{"formula": "B4Co3Fe4Ni", "sg": "Amm2", "case": "neutral vacant Co site (next to 4 B, 4 Co, 4 Fe and 3 Ni), 36-atom cell", "xc": "GGA-PBEsol", "mean density of states in a window of roughly ±0.4 eV centred on EF [states/eV per atom]": 0.914, "spin polarization ratio near the Fermi energy [%]": -26.94, "cell spin magnetic moment [Bohr magnetons]": 26.65, "max. atomic spin moment ms [Bohr magnetons]": 1.752}
{"formula": "BaIrIn2", "sg": "R3m", "xc": "GGA-PBEsol", "C13 [GPa]": 34.22, "C33 [GPa]": 61.67, "C44 [GPa]": 21.51, "Poisson's ratio from the Hill-averaged bulk and shear moduli": 0.326, "aggregate compressional wave velocity VP [km/s]": 3.216, "transverse elastic wave velocity in the polycrystal [km/s]": 1.633}
{"formula": "TaNi2Al", "case": "(110) film, about 13 Å thick", "xc": "r²SCAN", "mean density of states in a window of roughly ±0.2 eV centred on EF [states/eV per atom]": 0.603}
{"formula": "BrFRb", "sg": "I4/mmm", "xc": "HSE", "atomic volume [Å³ per atom]": 27.6}